Simulation summary

Crystal, Space group, System, Functional, Density of states within about 0.4 eV of the Fermi level [states/eV per atom]
Mg3Ag2Al7, "R-3m, no. 166", "V_Mg[0] center (20-fold site), supercell of 48 atoms", HSE06 hybrid DFT, 0.302